Simulation summary

* SrB4O7 (strontium tetraborate) in Pmn2_1, H(O) (site 3 of 4), sublattice concentration 1/28: r2SCAN+D3(BJ)-ATM total magnetic moment per cell 1 μ_B, maximum site-projected spin moment 0.186 μ_B
* AgAuAl2O4 in P-6m2, neutral Ag-on-Al antisite, 32-atom cell: PBEsol (remark: doubtful) total magnetic moment per cell 0.101 μ_B, maximum site-projected spin moment 0.035 μ_B